formula, symmetry, system, method, result
Ta6W5Al, #12, "neutral Ta vacancy (next to 1 Al, 6 Ta and 7 W), calculated in a cell of 24 atoms", HISS, mean density of states in a window of roughly ±0.4 eV centred on E_F 0.605 states/eV per atom
CoCr2Te4, C2/m, "(110) surface, 11.2 Å film", MACE-MPA-0 (machine-learned potential), surface formation energy 0.5 J/m2